First-principles data

Q: What does r2SCAN give for oxygen interstitial close to the amorphous HfO2/amorphous In3GaZn2O8 interface (1.8 Å into the amorphous In3GaZn2O8 from interface 1, bonded to 1 Hf + 1 O at charge +2, bonded to 1 Hf + 2 Zn at charge -2) (remark: one site in one model; a metastable level in HSE06; the glass itself may hold the carrier; its depth differs with its charge; the same calculation in HSE06 missed its lab check)?
A: The thermodynamic charge-state transition energy (0/-1) measured from the valence band top of amorphous In3GaZn2O8 is 0.81 eV and the thermodynamic charge-state transition energy (-1/-2) measured from the valence band top of amorphous In3GaZn2O8 is 0.48 eV.